We ran PBEsol on zinc-blende ZnS (-1.2% biaxial strain in the (001) plane) and found that its lowest Γ-point phonon frequency excluding acoustic modes (imaginary reported as negative) is 283.6 1/cm.
When MgZn4CdS6 (C2) is calculated with MACE-MPA-0 (machine-learned potential), the lowest Γ-point phonon frequency excluding acoustic modes (imaginary reported as negative) is 68.95 1/cm.
When hcp Y is calculated with CHGNet 0.3.0 (machine-learned potential), the lowest Γ-point phonon frequency excluding acoustic modes (imaginary reported as negative) is 46.48 1/cm.
We ran AM05 on FeSi-type RuSi (#198) (+3% biaxial strain in the (001) plane) and found that its lowest Γ-point phonon frequency excluding acoustic modes (imaginary reported as negative) is 154.3 1/cm.
We ran PBE on CaLa2TiO6 (R-3) and found that its lowest Γ-point phonon frequency excluding acoustic modes (imaginary reported as negative) is 47.38 1/cm, its relative permittivity εr (electronic contribution, averaged over directions) is 5.090, its n_avg (long-wavelength limit, mean over directions) is 2.256 and its Δn (ne − no) is -0.039.
Measurements on unstrained PbTiO3 (P4mm) find an electronic permittivity of 7 (300 K). Measurements on unstrained PbTiO3 (tetragonal, P4mm) find a refractive index of 2.75 (at 589 nm). When tetragonal PbTiO3 (P4mm) (+1.2% uniaxial strain along [100]) is calculated with PBE, the lowest Γ-point phonon frequency excluding acoustic modes (imaginary reported as negative) is 94.22 1/cm, the relative permittivity εr (electronic contribution, averaged over directions) is 6.171 and the n_avg (long-wavelength limit, mean over directions) is 2.484.
When NaYO2 (R-3m) is calculated with PBE, the lowest Γ-point phonon frequency excluding acoustic modes (imaginary reported as negative) is 122.2 1/cm, the relative permittivity εr (electronic contribution, averaged over directions) is 3.576, the n_avg (long-wavelength limit, mean over directions) is 1.891 and the Δn (ne − no) is -0.213.
We ran PET-OMAD-S (machine-learned potential) on the zirconium titanium oxide ZrTiO4 (#65) (+4.5% shear strain between [100] and [010]) and found that its lowest Γ-point phonon frequency excluding acoustic modes (imaginary reported as negative) is -178.5 1/cm.